Q: What does MEAM (force field) give for Ni2Mn3Cr [Amm2, no. 38]?
A: The elastic-constant Debye temperature TD is 377.4 K.

Task: estimate the LDA result for Ti2N2O [Cmc21, no. 36].
Answer: elastic-constant Debye temperature TD 390.7 K

Q: What does SevenNet-0 (machine-learned potential) give for Ag4SiCO6 [Pm, no. 6]?
A: The elastic-constant Debye temperature TD is 226.1 K.

Task: estimate the PET-OMat-S+D3(BJ) (machine-learned potential) result for GaWSe4 [C2/m, no. 12].
Answer: elastic-constant Debye temperature TD 219.7 K

Task: estimate the PET-OMAD-S (machine-learned potential) result for Ca2Rh2SnSiN2 [P21/m].
Answer: elastic-constant Debye temperature TD 321.6 K

Task: estimate the PBEsol result for TiAg2MgS4 [I-4, no. 82].
Answer: elastic-constant Debye temperature TD 210.5 K

Task: estimate the MACE-MPA-0 (machine-learned potential) result for InAlO3 [C2/m, no. 12].
Answer: elastic-constant Debye temperature TD 512.0 K

Q: What does PBEsol give for RbKPt2O4 [Amm2]?
A: The elastic-constant Debye temperature TD is 182.7 K.

Task: estimate the r2SCAN result for AlGaSSe2 [Cc, no. 9].
Answer: elastic-constant Debye temperature TD 279.6 K

Q: What does PBEsol give for ordered InAs0.4Sb0.6 [Cm, no. 8]?
A: The elastic-constant Debye temperature TD is 208.6 K.

Q: What does PET-OMat-S (machine-learned potential) give for ordered Ga0.4Al0.6P0.6Sb0.4 [Imm2, no. 44]?
A: The elastic-constant Debye temperature TD is 359.7 K.

Task: estimate the PET-MAD-S 1.6+D3(BJ) (machine-learned potential) result for ordered Ga0.2Sc0.4Al0.4N [C2/m, no. 12].
Answer: elastic-constant Debye temperature TD 919.0 K